{"formula": "SiMe3(NMe2) adsorbed on hydroxylated monoclinic HfO2(001), with 7.6 bridging OH per nm²", "case": "molecularly adsorbed at 0.95 per nm²", "xc": "HSE06-D3//r2SCAN+rVV10", "remark": "not checked against measurements", "Ead (negative values indicate attraction to the surface) [eV]": -1.08}
{"formula": "Si2Cl6 adsorbed on dried amorphous SiO2, with strained, exposed Si and 1.4 free OH per nm²", "case": "coverage 0.69 per nm², intact", "xc": "RPBE-D3//r2SCAN+rVV10", "remark": "the same calculation in r2SCAN+rVV10 missed its lab check; one small patch, and a learned potential made the glass; the surface is metastable, as it has a lower form; at best metastable, as a reacted form is lower in r2SCAN+rVV10", "Ead (negative values indicate attraction to the surface) [eV]": -0.67}
{"formula": "Si(nPr)Cl3 adsorbed on hydroxylated anatase TiO2(001), with 4.7 terminal OH per nm²", "case": "molecularly adsorbed at 0.78 per nm²", "xc": "HSE06-D3//r2SCAN+rVV10", "remark": "not checked against measurements; the real surface's reconstruction is left out", "Ead (negative values indicate attraction to the surface) [eV]": -0.94}
{"formula": "NF₃ on clean Ge(100)-p(2×2) with buckled dimers", "case": "molecularly adsorbed at 0.78 per nm²", "xc": "HSE06-D3//r2SCAN+rVV10", "remark": "the same calculation in r2SCAN+rVV10 missed its lab check; at best metastable, as a reacted form is lower in r2SCAN+rVV10", "Ead (negative values indicate attraction to the surface) [eV]": -0.19}
{"formula": "NH3 adsorbed on Ru(0001) precovered with 2.9 tmm per nm²", "case": "1.02 nm² cell, tmm: trimethylenemethane", "xc": "RPBE//rev-vdW-DF2", "remark": "the same calculation in rev-vdW-DF2 missed its lab check on clean surfaces", "adsorption energy, with more negative values meaning stronger binding [eV]": 0.65, "adsorption energy difference from the bare surface (positive if weaker) [eV]": 1.29}
{"formula": "ZrCp(NMe2)3 adsorbed on hydroxylated bixbyite Y2O3(111), with 3.1 bridging OH per nm²", "case": "coverage 0.52 per nm², intact", "xc": "r2SCAN+rVV10", "remark": "not checked against measurements", "Ead (negative values indicate attraction to the surface) [eV]": -1.94}
{"formula": "HMe-amd adsorbed on Si-terminated CoSi2(111)", "case": "HMe-amd: N,N'-dimethylacetamidine", "xc": "RPBE//rev-vdW-DF2", "remark": "the same calculation in rev-vdW-DF2 missed its lab check", "adsorption energy, with more negative values meaning stronger binding [eV]": -0.54, "ΔE_form with CH₄, NH₃ and H₂ gases as the energy reference [eV]": 4.79}
{"formula": "SiF₃CH₃/C54-TiSi₂(111) (Si-terminated)", "xc": "r2SCAN+rVV10//rev-vdW-DF2", "remark": "the same calculation in rev-vdW-DF2 missed its lab check", "adsorption energy, with more negative values meaning stronger binding [eV]": -0.30, "formation energy relative to CH₄(g), SiH₄(g), HF(g) and H₂(g) [eV]": -4.42}
{"formula": "SiF4 adsorbed on Mo(111)", "xc": "optB88-vdW//rev-vdW-DF2", "remark": "the same calculation in rev-vdW-DF2 missed its lab check", "adsorption energy, with more negative values meaning stronger binding [eV]": -0.39, "ΔE_form with HF, SiH₄ and H₂ gases as the energy reference [eV]": -5.75}
{"formula": "GaMe3 adsorbed on Si(100)-(2×1), with one F on each dimer atom", "case": "molecularly adsorbed at 0.85 per nm²", "xc": "r2SCAN+rVV10", "remark": "not checked against measurements; at best metastable, as a reacted form is lower in r2SCAN+rVV10", "Ead (negative values indicate attraction to the surface) [eV]": -0.48}
{"formula": "InMe3 adsorbed on fluorinated wurtzite ZnO(10-10), with 11.9 F per nm²", "case": "coverage 0.75 per nm², intact", "xc": "rev-vdW-DF2//r2SCAN+rVV10", "remark": "not checked against measurements; partly dissociated, with a bond stretched by over 18%; the surface is metastable, as it has a lower form; at best metastable, as a reacted form is lower in r2SCAN+rVV10; a bond of the surface opens", "Ead (negative values indicate attraction to the surface) [eV]": -1.23}
{"formula": "hexafluoroacetylacetone (enol) adsorbed on fluorinated α-Al2O3(0001), with 15.3 bridging F per nm²", "case": "molecularly adsorbed at 0.73 per nm²", "xc": "HSE06-D3//r2SCAN+rVV10", "remark": "not checked against measurements", "Ead (negative values indicate attraction to the surface) [eV]": -0.49}
{"formula": "Cl adatom on Rh(111) precovered with 9.9 O atoms per nm²", "case": "supercell area of 1.01 nm²", "xc": "optB88-vdW//rev-vdW-DF2", "remark": "the same calculation in rev-vdW-DF2 missed its lab check on clean surfaces; the layer rearranges into a higher form than its reference, and a lower one may exist; the search may have missed a lower arrangement of the layer", "adsorption energy, with more negative values meaning stronger binding [eV]": -2.22, "adsorption energy difference from the bare surface (positive if weaker) [eV]": 1.29}
{"formula": "Al(CH3)Cl2 adsorbed on Al/Sc-terminated Al3Sc(111)", "xc": "r2SCAN+rVV10//rev-vdW-DF2", "remark": "the same calculation in rev-vdW-DF2 missed its lab check", "adsorption energy, with more negative values meaning stronger binding [eV]": -1.76, "formation energy referenced to solid Al and gas-phase CH₄, HCl and H₂ [eV]": -3.30}
{"formula": "atomic O adsorbed on fluorinated monoclinic ZrO2(001), with 7.5 bridging F per nm²", "case": "θ = 0.93 nm⁻²", "xc": "r2SCAN+rVV10", "remark": "not checked against measurements", "Ead (negative values indicate attraction to the surface) [eV]": -2.09, "binding energy relative to ½ O₂ (negative = more stable than ½ O₂) [eV]": 0.74}
{"formula": "Cl(ads) on tetragonal WSi₂(112), Si-terminated", "xc": "RPBE//rev-vdW-DF2", "remark": "the same calculation in rev-vdW-DF2 missed its lab check", "adsorption energy, with more negative values meaning stronger binding [eV]": -3.49, "formation energy with HCl(g) and H₂(g) as reference states [eV]": -1.29}